{"formula": "Si-polar 3C-SiC(111) surface with 2/3 ML of F and 1/3 ML of H at a strain of −1.5%", "xc": "PBEsol", "ΔE_graft [eV per site]": -0.759}
{"formula": "Σ11(113) grain boundary in aluminum with co-segregated gold and nickel", "xc": "PBE", "specific grain-boundary energy [J m⁻²]": -0.099, "interfacial work of separation [J m⁻²]": 1.75, "energy of segregation of the least tightly bound solute [eV]": -0.348, "grain boundary expansion [Å]": 0.707}
{"formula": "tetragonal Pt5GaP(112) surface", "sg": "P4/mmm", "xc": "r2SCAN", "E_surf [J m⁻²]": 1.47}
{"formula": "fluorite-type CuAl2(111) surface", "xc": "r2SCAN", "work function Φ [eV]": 4.43}
{"formula": "rhombohedral NaTa(BO3)2", "sg": "R-3", "xc": "r²SCAN, with faces that PET-OMat relaxed and DFT didn't", "formation energy ΔEf of a 5 nm nanocrystal, based on slabs optimized with a machine-learning force field alone [eV atom⁻¹]": -2.679}
{"formula": "trigonal Am2O3", "sg": "P-3m1", "xc": "r2SCAN", "magnetization M [μB per atom]": 0.00}
{"formula": "Yb3Cu2Te4", "sg": "F-43m", "xc": "r²SCAN+rVV10", "density ρ [g cm⁻³]": 7.95, "atomization energy per atom [eV atom⁻¹]": 4.00, "density of states at the Fermi energy [per eV per atom]": 0.58}
{"formula": "InPS4", "sg": "C2/m", "case": "(001) surface", "xc": "r²SCAN+rVV10", "E_surf [J m⁻²]": 0.13}